Calculations on the arsenic-carbon pair (As$_{Si}$–C$_{O}$) in alpha-quartz silica (total magnetic moment 0 μB for q = -1 and 1 μB for q = -2, metastable configuration at q = -1) with r²SCAN (remark: it has rearranged away from the named sites; one charge is never the lowest (negative U); the pair isn't bound at some charges; from an extrapolated curve; such values missed their lab check) yield a relaxation energy (charge -2, from the geometry of charge -1) of 2.78 eV and a Huang Rhys factor (charge -2, from the geometry of charge -1) of 93.
With HSE, we obtain for wurtzite-type ZnO containing Y at 12.5% of cation sites and charge-balancing cation vacancies at 6.25% of cation sites (cell and ions relaxed to zero stress, single Zn$_{39}$Y$_6$O$_{48}$ SQS cell) (remark: this method missed its lab check) a calculated band gap (counting any defect levels) of 2.39 eV.
With HSE06 ΔSCF on r²SCAN geometries, we obtain for an O atom (of a hydroxyl; neighbours Ga at 1.87 Å (which has 5 O), In at 2.16 Å (6 O); H at 0.994 Å; 0.99 Å from the defect) at interstitial H (charge -1; as a hydroxyl; nearest metals Ga at 2.4 Å, In at 2.6 Å, Ga at 2.8 Å, In at 3.0 Å and In at 3.1 Å) in amorphous ternary oxide containing indium and gallium in a mole ratio of 2 to 1 (remark: a learned potential made the glass; metals trap two of the electrons, and in HSE06 such forms are almost never as stable as charge +1; without the cell's charged background, about 0.2 eV higher per unit of positive charge) a core-level O 1s binding-energy shift (relative to its element's mean in the defect-free film) of 1.15 eV.
With HSE06-D3(BJ)//r²SCAN+rVV10, we obtain for the reaction Li* + F* + Hdmae(g) → Li vacancy + Li(dmae)(g) + HF(g) (dmae = 2-dimethylaminoethoxide) at a top Li atom (originally bonded to 5 F) on (100) facet of LiF (1.18 nm² supercell) (remark: r2SCAN+rVV10 missed its lab check on which materials etch) an overall reaction energy per atom removed of 4.53 eV.
Calculations on a Zn atom (bonded to 4 O at 1.89 to 2.02 Å) in amorphous ternary oxide containing indium and zinc in a mole ratio of 5 to 1 (undefected host, quenched structure no. 5) with HSE06 on r²SCAN geometries (remark: such values missed their lab check; a learned potential made the glass) yield a quadrupole coupling C_Q of ⁶⁷Zn of -24.3 MHz.
With r²SCAN+rVV10//rev-vdW-DF2, we obtain for CF$_3$C(O)CC(CF$_3$)O* → CF$_2$C(O)CC(CF$_3$)O* + F* on θ-CuAl$_2$(101) (Al/Cu-terminated) (remark: not checked against measurements) a reaction energy (each species adsorbed separately) of -1.33 eV.
Calculations on an F atom (in F6W; bonded to W; one of 4 alike) of reacted WF6 (turned into F6OW (with O from the slab, on Al)) on AlN(10$\bar{1}$0) with one OH on each surface Al atom and one H on each surface N atom (at a coverage of 1.08/nm²) with HSE06 ΔSCF on r²SCAN+rVV10 geometries (remark: not checked against measurements; the surface is metastable, as it has a lower form; other products may be lower) yield a core-level F 1s binding-energy shift (relative to F bonded to W in gaseous WF6) of -3.01 eV.
Calculations on aqueous-phase [Mo(C$_2$H$_3$O$_2$)(OH)$_3$(H$_2$O)$_2$] (distorted octahedral, triplet, ligand bound by 1 carboxyl O; ligand, in any protonation state: acetate) with ωB97M-V/SMD//B3LYP-D4 with no outer waters yield a Wiberg bond order from Mo to the ligand's carboxyl O of 0.48, a lowest Wiberg bond order from Mo to hydroxide of 0.74, a highest Wiberg bond order from Mo to hydroxide of 0.92, a lowest Wiberg bond order from Mo to water of 0.21 and a highest Wiberg bond order from Mo to water of 0.29.
Calculations on the O atom (of those within 4 Å) whose 1s level changes most at an O vacancy (charge 0) in a-In–Ga–Zn–O with cation ratio In:Ga:Zn = 4:1:1 with HSE06 on r²SCAN geometries (remark: such values missed their lab check; a learned potential made the glass; some sites may ionize in a larger cell; some sites aren't minima in HSE06; some sites include a lasting rearrangement of the glass) yield a size of the quadrupole coupling C_Q of ¹⁷O (mean over 25 sites) of 3.76 MHz, a size of the quadrupole coupling C_Q of ¹⁷O (lowest of 25 sites) of 1.13 MHz, a size of the quadrupole coupling C_Q of ¹⁷O (highest of 25 sites) of 6.22 MHz, a scatter (1σ) of the size of the quadrupole coupling C_Q of ¹⁷O (over 25 sites) of 1.49 MHz, a size of the quadrupole coupling C_Q of ¹⁷O (mean over the 4 sites where it's bonded to 2 In and 1 Ga) of 4.70 MHz and a size of the quadrupole coupling C_Q of ¹⁷O (mean over the 3 sites where it's bonded to 2 In and 1 Zn) of 5.45 MHz.
Calculations on a C atom (in C3H7O; bonded to 3 H and C; one of 2 alike) of reacted iPrOH (split into C3H7O (on Ta) and H (on Ta)) on bare θ-TaN(0001), ending in Ta (at a coverage of 1.12/nm²) with r²SCAN+rVV10 (remark: the surface is metastable, as it has a lower form; other products may be lower) yield a bond length C-H of 1.09 Å, a bond length C-C of 1.51 Å and a height above the adsorbate-free surface's top heavy atom of 3.4 Å.
Calculations on an O atom (bonded to 2 In and 2 Zn at 1.97 to 2.25 Å) in amorphous ternary oxide containing indium and zinc in a mole ratio of 1 to 3 (undefected host, quenched structure no. 7) with HSE06 on r²SCAN geometries (remark: such values missed their lab check; a learned potential made the glass) yield a quadrupole coupling C_Q of ¹⁷O of 1.70 MHz.
With transition-state theory on RPBE//r²SCAN+rVV10, we obtain for the reaction O-H* + Si2Cl6 → O-Si(SiCl3)Cl2* + HCl (first ligand exchange; SiCl3 = trichlorosilyl) on Si$_{0.5}$Ge$_{0.5}$(100):OH,H with OH bonded to each dimer Si and H to each dimer Ge, on alternate sides of the row (1.22 nm² supercell) (remark: r2SCAN+rVV10 missed its lab check on barriers; one random arrangement of the alloy; this method's largest rise lies between other states) a log10 of the rate of crossing the barrier in s⁻¹ (from the gas at 1 Torr, per free site, 100 °C) of -19.3, a log10 of the rate of crossing the barrier in s⁻¹ (from the gas at 1 Torr, per free site, 200 °C) of -15.4, a log10 of the rate of crossing the barrier in s⁻¹ (from the gas at 1 Torr, per free site, 300 °C) of -12.9 and a log10 of the rate of crossing the barrier in s⁻¹ (from the gas at 1 Torr, per free site, 400 °C) of -11.1.
Calculations on thermal ALD of Ni on Ni(111) from Ni(EtCp)2, then O3, then H2 (doses: 10 Pa for 2 s then 100 Pa for 10 s then 100 Pa for 10 s, with 5 s purges) with a mean-field microkinetic model on r²SCAN+rVV10//rev-vdW-DF2 (worse than guessing on published processes) (remark: this model missed its lab check; the model has no sink for the precursor's carbon, so any that stays limits growth; self-limited growth) yield a net Ni growth per cycle (200 °C) of 1.7 atoms/nm², a net Ni growth per cycle (300 °C) of 1.8 atoms/nm² and a net Ni growth per cycle (400 °C) of 1.8 atoms/nm².
With PBEsol on r²SCAN+rVV10 geometries, we obtain for a (111)-oriented CaTiO$_3$/CaZrO$_3$ perovskite superlattice (layers 1 and 1 cation planes thick, unstressed P21/c cell, pseudo-cubic axes ordered a ≤ b ≤ c) (remark: not checked against measurements) a mean Born effective charge of Ti along a of 6.38 e, a mean Born effective charge of Ti along b of 6.42 e, a mean Born effective charge of Ti along c of 6.42 e, a mean Born effective charge of O along a of -2.90 e, a mean Born effective charge of O along b of -2.93 e and a mean Born effective charge of O along c of -2.93 e.
With rev-vdW-DF2 on r²SCAN+rVV10 geometries, we obtain for one He atom in a-SiOₓ (x = 1.5, Si$_{44}$O$_{66}$ model) (most favorable site in one cell, center to nearest glass atom 3.02 Å before insertion, shortest contact after insertion 3.03 Å for He–O) (remark: not checked against measurements; the glass is a bond-switching model) a solution energy (from the free gas, negative if bound) of -0.05 eV.
Calculations on CH$_3$O on Ru(0001) with 1.3 cod nm⁻² preadsorbed (1.59 nm² cell, cod: 1,5-cyclooctadiene) with RPBE//rev-vdW-DF2 (remark: the same calculation in rev-vdW-DF2 missed its lab check on clean surfaces) yield a formation energy (against CH4(g), H2O(g) and H2(g)) of 1.39 eV.